{"formula": "β-Si3N4(0001) with 6.0 NH2 and 6.0 NH per nm²", "case": "etch step (*N)2(*NH)ZrF + HF(g) → (*N)2ZrF2···*NH2 (HF adding across the Zr-N back bond (to *NH); Zr in place of the reacting Si atom; the site also has a dative bond to *NH), 1.50 nm² cell", "xc": "transition-state theory on rev-vdW-DF2//r²SCAN+rVV10", "remark": "r2SCAN+rVV10 missed its lab check on barriers", "log10(r/s⁻¹) for barrier crossing per vacant site from the gas at 1 Torr and 250 °C": 3.0, "log10(r/s⁻¹) for barrier crossing per vacant site from the gas at 1 Torr and 600 °C": 3.1, "log10 k (k in s⁻¹, reaction from the adsorbed state, 25 °C)": 0.9, "log10 k (k in s⁻¹, reaction from the adsorbed state, 250 °C)": 6.2, "log10 k (k in s⁻¹, reaction from the adsorbed state, 600 °C)": 9.1}
{"formula": "Ge(111) with every top Ge atom bearing a single H", "case": "etch step I(g) → I (on its neighbour Ge), with the surface's Ge-Ge (the named bond) parted, which frees GeI3 (the first reaction of I• near the Ge-Ge back bond of (*Ge)GeI3), surface unit cell of 1.25 nm²", "xc": "transition-state theory on HSE06-D3(BJ)//r²SCAN+rVV10", "remark": "this method missed its lab check on barriers; a barrierless path may exist; a lower path may exist; another bond may react more easily; semilocal DFT tends to lower or remove radicals' barriers; without the halogen atom's spin-orbit coupling", "log10(rate/s⁻¹) per free site, from the gas at 1 Torr and 250 °C": 2.1, "log10(rate/s⁻¹) per free site, from the gas at 1 Torr and 600 °C": 2.9}
{"formula": "α-cristobalite SiO2(101) with 4.9 single silanols per nm²", "case": "etch step (*NH)SiF3 + H2O(g) → *NH2 + SiF3(OH)(g) (H2O breaking the last Si-N back bond), 1.63 nm² cell", "xc": "transition-state theory on HSE06-D3(BJ)//r²SCAN+rVV10", "remark": "r2SCAN+rVV10 missed its lab check on barriers; the reference surface relaxed to a lower form", "log10(r/s⁻¹) for barrier crossing per vacant site from the gas at 1 Torr and 25 °C": -10.6, "log10(r/s⁻¹) for barrier crossing per vacant site from the gas at 1 Torr and 250 °C": -5.4, "log10(r/s⁻¹) for barrier crossing per vacant site from the gas at 1 Torr and 600 °C": -2.5}
{"formula": "bare silicon (111) surface, 2×2 adatom–rest-atom reconstruction", "case": "etch step CH3Cl(g) → CH3 (on 1 Si) + Cl (on 1 Si) (CH3Cl breaking its C-Cl bond), surface unit cell of 1.54 nm²", "xc": "transition-state theory on rev-vdW-DF2//r²SCAN+rVV10", "remark": "not checked against measurements", "log10(rate/s⁻¹) per free site, from the gas at 1 Torr and 25 °C": 0.3, "log10(rate/s⁻¹) per free site, from the gas at 1 Torr and 250 °C": 1.0, "log10(rate/s⁻¹) per free site, from the gas at 1 Torr and 600 °C": 1.6, "log10 of the surface reaction rate constant in s⁻¹ at 25 °C, from the adsorbed state": 4.6, "log10 of the surface reaction rate constant in s⁻¹ at 250 °C, from the adsorbed state": 7.5, "log10 of the surface reaction rate constant in s⁻¹ at 600 °C, from the adsorbed state": 9.1}